First-principles data

Within r²SCAN+D3(BJ), a nanosheet of monoclinic Ta₂HfSe₆ (C2/m) (1 layer) is found to have a mean distance to the nearest neighbour of 2.606 Å, a height between the outermost atoms of 3.277 Å, a lattice constant a of 3.570 Å and a lattice constant b of 18.63 Å.
Within DFT (r2SCAN), the (11-20) surface of trigonal ordered Sc₀.₅Al₀.₅N (P3m1) (5.0 Å film) is found to have a mean distance to the nearest neighbour of 1.912 Å, a distance between the film's outermost nuclei of 3.563 Å and a shortest distance between two atoms of 1.803 Å.
Within DFT (r2SCAN), the (110) surface of monoclinic In₃Se₂S₂ (C2/m) (3.7 Å film) is found to have a mean distance to the nearest neighbour of 2.551 Å, a distance between the film's outermost nuclei of 2.882 Å and a shortest distance between two atoms of 2.505 Å.
The (010) surface of monoclinic Al₇Co₂Fe₂ (C2/m) (3.7 Å film) was studied in DFT (PBEsol), where its mean distance to the nearest neighbour equals 2.322 Å, its distance between the film's outermost nuclei equals 2.764 Å and its shortest distance between two atoms equals 2.229 Å.